Simulation summary

TPSS gives NiTaV₂ in Ama2, orthorhombic (remark: doubtful: it includes the strain energy of another functional's geometry) a formation energy of -0.08 eV/atom.

HSE gives neutral antisite indium on the titanium sublattice (In_Ti) in In₃Ti in I4/mmm, tetragonal (supercell size: 36 atoms, chemical potential limit: Ti-rich) (remark: doubtful: it includes the strain energy of another functional's geometry) an energy of formation of 1.73 eV.

r²SCAN gives a vanadium-on-niobium substitution in C₈MoNb₂Ta₅ in C2/m, monoclinic (substituted fraction x = 1/4) a D(E) averaged from about 0.4 eV below to about 0.4 eV above E_F of 0.335 states/eV per atom.

r²SCAN gives Al₃Ga₂Zn₂ in C2/m, monoclinic a shortest interatomic distance of 2.736 Å.

PET-OMat-S (machine-learned potential) predicts that ZrTiAg in I4mm has a formation energy of -0.09 eV/atom.

r²SCAN gives neutral antisite indium on the palladium sublattice (In_Pd) in In₂PdRh₃Y₂ in P3m1, trigonal (32-atom supercell) a D(E) averaged from about 0.4 eV below to about 0.4 eV above E_F of 0.555 states/eV per atom.

HSE gives Cd substituting for Au in CaPd2Au4 in I4/mmm (1 in 16) an energy of substitution of -0.36 eV.

HISS gives BiCl₆CoTl(112̄0) in P312, trigonal (6.7 Å thick) a largest atomic spin magnetic moment of 2.679 μ_B.

HSE predicts that Au₂Ta₃ in I4/mmm, tetragonal has an atomic volume of 17.5 Å³ per atom.

r²SCAN predicts that FeIr₂(100) in C2/m, monoclinic (9.3 Å thick) (remark: not the ground state) has a net spin moment of 1.21 μB/atom.

r²SCAN predicts that LaPdSn(001) in Pnma, orthorhombic (4.0 Å thick) has a computed bandgap energy of 0.00 eV.

BEEF-vdW predicts that H₆NiSr(112̄0) in R3̄m, rhombohedral (4.7 Å thick) (remark: doubtful: it includes the strain energy of another functional's geometry) has a surface energy per unit area of 0.54 J/m2.

HSE predicts that a gold-on-cadmium substitution (Au_Cd) (site 1 of 3) in ordered Cd₀.₇₅Zn₀.₂₅S₀.₂₅Se₀.₇₅ in Pm, monoclinic (substituted fraction x = 1/12) has a computed largest eigenvalue gap in the neighborhood of the Fermi level of 1.194 eV and a computed HOMO-LUMO energy gap ΔE_HL of 0.000 eV.

DFT-LDA gives Mg3Y3PtGa2 in P31m a D(E) averaged from about 0.4 eV below to about 0.4 eV above E_F of 0.742 states/eV per atom.

r²SCAN gives Ga₂InN₃Ti₉ in P3̄m1, trigonal a D(E) averaged from about 0.4 eV below to about 0.4 eV above E_F of 1.059 states/eV per atom.

SCAN+rVV10 gives Al₅Ir₆Zr(010) in Cmmm, orthorhombic (18.8 Å thick) a WF of 5.24 eV.

r²SCAN gives Pb substituting for Ga (12-fold site) in Sc3PdGa5 in P-62m (20% Pb) a D(E) averaged from about 0.4 eV below to about 0.4 eV above E_F of 0.403 states/eV per atom.

GGA-PBEsol predicts that neutral antisite cobalt on the antimony sublattice (Co_Sb) in CoPdSb₂ in P3̄m1, trigonal (36-atom supercell) has an average nearest-neighbor outward relaxation at the defect site of -0.107 Å and a maximum host-atom displacement of 0.204 Å.

PET-OMat-S (machine-learned potential) predicts that a neutral magnesium monovacancy (V_Mg) (next to 2 Ga and 10 Mg) in CrGaMg₁₄ in P6̄m2, hexagonal (vs. pure elements, 32 atoms/cell) has an energy of formation of 0.82 eV.

r²SCAN predicts that CoMgSc₂(110) in P4/mmm, tetragonal (4.4 Å thick) (remark: doubtful) has a WF of 3.45 eV.

GGA-PBEsol gives MgRh₂Si in Fm3̄m, cubic a D(E) averaged from about 0.2 eV below to about 0.2 eV above E_F of 0.340 states/eV per atom and a ⟨v_F⟩ of 4.451 10⁵ m/s.

HSE gives O₃Sr₂Zn(001) in C2/c, monoclinic (11.8 Å thick) an ionization energy of 5.37 eV.

SevenNet-l3i5+D3(BJ) (machine-learned potential) gives a neutral oxygen monovacancy (V_O) (3-fold site) in H₃NaO₂ in Pbca, orthorhombic (vs. pure elements, 48 atoms/cell) an energy of formation of 3.93 eV.

TM gives a platinum-on-tantalum substitution (Pt_Ta) (site 2 of 2) in Se₃Ta in P2₁/m, monoclinic (substituted fraction x = 1/8) a D(E) averaged from about 0.4 eV below to about 0.4 eV above E_F of 0.298 states/eV per atom.